First-principles data

Calculations on Ir5CuAl4 (space group P4/mmm) with PET-OMat-S (machine-learned potential) yield a formation energy of -0.74 eV/atom.

Calculations on Ga₆SSe₅ (space group Cm) with PET-OMat-S+D3(BJ) (machine-learned potential) yield a formation energy of -0.58 eV/atom.

Calculations on Li₂SnTe₄Zn (space group I4̄2m) with r2SCAN+D3(BJ)-ATM yield a formation energy of -0.65 eV/atom.

With HSE06, we obtain for TaW₇ (space group P4/mmm) (remark: doubtful: it includes the strain energy of another functional's geometry) a formation energy of -0.06 eV/atom.

With r²SCAN, we obtain for CoPt3Si8 (space group Pm-3m) a formation energy of -0.44 eV/atom.

Calculations on NbPd₃V₂ (space group P4/mmm) with r²SCAN yield a formation energy of -0.22 eV/atom.

With r²SCAN, we obtain for Pb3ZnSTeSe2 (space group Amm2) a formation energy of -0.55 eV/atom.

With HSE06, we obtain for NiAs-type IrSn (remark: doubtful: it includes the strain energy of another functional's geometry) a formation energy of -0.35 eV/atom.

Calculations on Al₂HfO₆Zn (space group R3) with r2SCAN+D3(BJ)-ATM yield a formation energy of -3.06 eV/atom.

With GGA-PBEsol, we obtain for F₄Rb₂V (space group I4/mmm) a formation energy of -2.64 eV/atom.

Experiment gives HgCN2 (phase not stated) a formation enthalpy of 276 kJ/mol, or 0.715 eV/atom (298 K). With PET-OMat-S (machine-learned potential), we obtain for HgCN₂ (mercury(II) cyanamide) (space group P2₁/c) (remark: doubtful: it includes the strain energy of another functional's geometry) a formation energy of 0.41 eV/atom.

Calculations on MgAu2Ga (space group P4/mmm) with PET-OMat-S (machine-learned potential) yield a formation energy of -0.38 eV/atom.

Calculations on AlAs₄GaIn₂ (space group I4̄) with SCAN (remark: doubtful: it includes the strain energy of another functional's geometry) yield a formation energy of -0.40 eV/atom.

Calculations on Au₂RhY (space group P4/mmm) with HSE06 yield a formation energy of -0.77 eV/atom.

With HSE06, we obtain for AsPRh₃ (space group I2₁2₁2₁) a formation energy of -0.81 eV/atom.

Calculations on TiAu4 (space group I4/m) with SevenNet-l3i5 (machine-learned potential) yield a formation energy of -0.29 eV/atom.